First-principles data

Q: What does optB86b-vdW on r²SCAN geometries give for vacancy-assisted potassium migration in dinickel silicide (Ni2Si) [Pnma] (Ni-site species + V_Ni pair, cell setting b < a < c, chemical-potential range cut off by elemental precipitation or spontaneous vacancies, stability against other compounds not imposed) (remark: the same calculation in r2SCAN missed its lab check; an upper bound; diffusion in real samples may be far faster)?
A: The Q with thermal equilibrium vacancies (Ni-rich limit) is 2.18 eV and the Q with thermal equilibrium vacancies (Si-rich limit) is 1.37 eV.

Task: estimate the r²SCAN result for an O atom (bonded to 2 In and 2 Ga; 3.98 Å from the defect) at interstitial H (charge -1; as H on metal; nearest metals Ga at 1.5 Å, Ga at 2.8 Å, Ga at 3.0 Å, Ga at 3.3 Å and In at 3.4 Å) in amorphous In-Ga oxide (In:Ga = 1:2) (remark: not checked against measurements; a learned potential made the glass; usually not the lowest form at this charge; without the cell's charged background, about 0.2 eV higher per unit of positive charge; with the core hole its sign may differ).
Answer: ΔEB(O 1s, initial state) with respect to the pristine-film O average 0.29 eV and initial-state chemical shift of the O 1s XPS binding energy from the same atom's defect-free value -0.09 eV

Task: estimate the r²SCAN on HSE06 geometries result for interstitial Mo in 4H-SiC [P63mc] (4H polytype, charge +2, spin 1, about Cs symmetry, nucleus: Si with 4 C at 1.88 to 1.89 Å, 3.66 Å from the atom with the most spin, mean of 2 alike) (remark: the ground state is unsure).
Answer: spin-up minus spin-down electron count in the atom's Voronoi cell 0.008 electrons

Q: What does r²SCAN give for Al on Ga's site next to B on Ga's site in wurtzite GaN [P63mc] (charge +1, Cs symmetry, atom: the defect's B, with 3 N as neighbours) (remark: further local modes may be missing)?
A: The single-atom spring constant k_max along the stiffest direction with all other atoms clamped is 25.8 eV/Å², the self-force constant along the middle principal axis with the rest of the lattice frozen is 25.0 eV/Å² and the on-site IFC (softest axis, other atoms fixed) is 14.8 eV/Å².